DFT results

Crystal  Case  Functional  Remark  ¹¹⁵In quadrupole coupling C_Q (eQV_zz/h) [MHz]
amorphous InGaZnO4 with a low mass density of 5.53 g cm⁻³  In atom (bonded to 4 O and 1 H; to 5 O without the defect; 1.90 Å from the defect) at an O vacancy holding one H (charge +1; as H on metal; the missing O was bonded to 1 In, 1 Ga and 1 Zn; nearest metals Zn at 1.9 Å, In at 2.1 Å, Ga at 2.7 Å, Zn at 3.4 Å and Zn at 3.4 Å)  HSE06 on r2SCAN geometries  such values missed their lab check, which had only other elements; a learned potential made the glass; includes a lasting rearrangement of the glass  -285